Calculated properties

Within DFT (r2SCAN), a Ga atom (bonded to 4 O; 3.73 Å from the defect) at an O vacancy (charge +2; the missing O was bonded to 1 Ga and 2 Zn; nearest metals Ga at 2.0 Å, Ga at 3.0 Å, Zn at 3.0 Å, Zn at 3.0 Å and Ga at 3.1 Å) in amorphous InGaZnO4 cooled from the melt at 270 K/ps (remark: not checked against measurements; a learned potential made the glass; includes a lasting rearrangement of the glass; without the cell's charged background, about 0.2 eV higher per unit of positive charge; with the core hole its sign may differ) is found to have an initial-state Ga 1s binding-energy shift (relative to its element's mean in the defect-free film) of 0.21 eV and an initial-state Ga 1s binding-energy shift (relative to the same atom without the defect) of 0.12 eV.